Simulation summary

glassy LaAlO3, reaction La-O + NH3 → La-NH2 + H-O of one molecule with one La-O bond, at one 2.28 Å bond picked for a low transition state, with the attacked La bonded to 6 O, and the leaving O to 3 La at angles of 103° and 114° to the bond, before the molecule comes by r2SCAN+rVV10 (remark: a learned potential made the glass) → Bader charge of the attacked La 2.12 e, Bader charge of the leaving O -1.34 e